At the r²SCAN level, NbPtAl₂ [P4/mmm, No. 123] (under uniaxial strain of -1.5% in the [001] direction) shows a theoretical bandgap of 0.00 eV.

At the PBEsol+DMFT level, LaCo2Ga2B [P4/mmm] (+1.12% shear strain between [100] and [001]) shows a theoretical bandgap of 0.00 eV.

At the GGA-PBEsol level, Sc₂In₃AlN₆ [Cmmm, No. 65] (at the lattice parameters of Sc₂Ga₃AlN₆) shows a theoretical bandgap of 1.68 eV.

At the HISS level, Hg₈Se₅Te₃ [P3m1, No. 156] shows a theoretical bandgap of 0.00 eV.